Simulation summary

crystal  case  theory  remark  result
NH₂/NH-terminated amorphous Si₃N₄ (4.3 NH₂/nm², 4.3 NH/nm²)  reaction N-H* + MoCp2H2 → N-MoH2(C5H5)* + CpH (MoCp2H2 = bis(cyclopentadienyl)dihydridomolybdenum), surface cell area 1.16 nm²  rev-vdW-DF2//r2SCAN+rVV10  not checked against measurements; its edge-sharing tetrahedra may be unusually reactive; one patch of a glass that a learned potential made; the slab has a lower form  E(adsorbed products) − E(separated reactants) 0.57 eV; energy of the separated products relative to the separated reactants 1.73 eV; reaction energy between isolated reactants and isolated products, surface annealed 1.35 eV; reaction energy for desorption of the gaseous product 1.16 eV
gas-phase dissociative electron attachment e⁻ + CF3CHFCF3 → i-C3F7⁻ + H  parent molecule: 1,1,1,2,3,3,3-heptafluoropropane  ωB97M-V//ωB97X-D3(BJ)  not checked against measurements  minimum energy thermochemically required for the reaction at 0 K 1.74 eV
HfO₂(001) (monoclinic, aminated, 3.8 bridging NH₂ + 3.8 bridging OH per nm²)  O atom (bonded to C, and to 2 Hf of the surface) of intact adsorbed acetic acid, 0.95 nm⁻² coverage  r2SCAN on r2SCAN+rVV10 geometries  the surface is metastable, as it has a lower form; at best metastable, as a reacted form is lower; a bond of the surface opens  Bader atomic charge q(O) in the electronic ground state -1.27 e; Bader charge on O in the core-hole state, including the charge of the hole -0.75 e; adsorbate Bader electron gain in the core-hole state (overstates charge transfer) 0.36
polar orthorhombic (Pca21) ZrO2 with Ba on 3.12% of the cation sites and compensating vacancies on 1.56% of the O sites  (111) film at +2% biaxial strain, one quasi-random Zr31BaO63 cell, uniform polarization reversal with oxygen crossing the cation planes, through Pbcm  PBEsol  the same calculation in r2SCAN+rVV10 missed its lab check; real films switch at far lower fields  theoretical intrinsic coercivity from the steepest slope of the polarization-reversal path, forward 16.1 MV/cm; Ec,int from the path's maximum slope, backward direction 14.3 MV/cm